Computed values

| compound | system | theory | remark | ¹⁷O quadrupolar coupling constant C_Q [MHz] |
|---|---|---|---|---|
| a-InGaZnO4 model prepared by cooling at 3 K/ps | O atom (bonded to 2 In, 1 Ga and 1 Zn; 2.71 Å from the defect) at interstitial H (charge -1; as H on metal; nearest metals Zn at 1.6 Å, Zn at 1.9 Å, In at 2.5 Å, Zn at 2.7 Å and In at 2.8 Å) | LAK on r2SCAN geometries | such values missed their lab check; a learned potential made the glass; usually not the lowest form at this charge; includes a lasting rearrangement of the glass; the sign means little, as η is near 1 | -2.29 |